[HSE06 on r²SCAN geometries] InGaZnO4 (amorphous), Zn atom (with a share of the trapped electrons; neighbours O at 1.99, 2.04, 2.04 and 2.19 Å; nearest metal In at 2.67 Å; 2.19 Å from the defect) at an O vacancy holding one H (charge -1; as H on metal; the missing O was bonded to 2 In, 1 Ga and 1 Zn; nearest metals In at 2.1 Å, Ga at 2.1 Å, Zn at 2.2 Å, In at 2.3 Å and Zn at 3.3 Å) (remark: such values missed their lab check; a learned potential made the glass; it may ionize in a larger cell; metals trap two of the electrons, and in HSE06 such forms are almost never as stable as charge +1): zinc-67 quadrupolar coupling C_Q = 9.6 MHz, quadrupolar asymmetry = 0.45
[r²SCAN+rVV10//rev-vdW-DF2] cyclo[C(CH)CCCHCH]* on Si-terminated IrSi(011) (lattice axes b < a < c) (remark: the same calculation in rev-vdW-DF2 missed its lab check): formation energy relative to CH4(g) and H2(g) = 8.10 eV
[r²SCAN+rVV10 on rescaled rev-vdW-DF2 geometries] O out-diffusion at the Rh(100) surface, surface coverage of 10.4 O atoms per nm², 6 per supercell, most weakly adsorbed atom going from its most favorable site no deeper than 2.15 Å to its most favorable surface site, the rest left on the surface (remark: not checked against measurements; the layer reconstructs the surface, and other reconstructions may be lower): overall barrier height excluding zero-point energy = 0.35 eV
[PBEsol] Al0.83Sc0.17N (wurtzite), Gd content 8.33% of cation sites, unstressed, one Al36Sc8Gd4N48 SQS, uniform polarity inversion across the flat-layer hexagonal state: half of the polarisation reversal 2P_s along the c-axis = 114.3 μC/cm²